Calculated properties

Crystal; Symmetry; System; Method; Remark; Transverse orbital magnetoresistance Δρ/ρ at Bλ = 100 T nm (averaged over three axes) [%]; Transverse orbital magnetoresistance Δρ/ρ at Bλ = 1000 T nm (averaged over three axes) [%]; Orbital magnetoresistance with field parallel to current (average of three axes, B times mean free path = 100 T nm) [%]; Orbital magnetoresistance with field parallel to current (average of three axes, B times mean free path = 1000 T nm) [%]
Nb4AlC3; P63/mmc; r2SCAN structure; r²SCAN with spin–orbit coupling + Boltzmann transport with a constant mean free path; not checked against measurements; 4.3; 110; 0.54; 6.3
CsCl-type OsTi; -; structure optimized with r2SCAN; r²SCAN + Boltzmann transport with a constant mean free path; not checked against measurements; 0.76; 43; 0.086; 1.4
InCu2Lu2; P4/mbm; structure optimized with r2SCAN; r²SCAN with spin–orbit coupling + Boltzmann transport with a constant mean free path; not checked against measurements; 3.9; 58; 0.96; 15
TaInSe2; P-6m2; structure optimized with r2SCAN; r²SCAN with spin–orbit coupling + Boltzmann transport with a constant mean free path; "not checked against measurements; the lattice has imaginary phonons at 295 K in one or more functionals"; 0.98; 33; 0.25; 5.6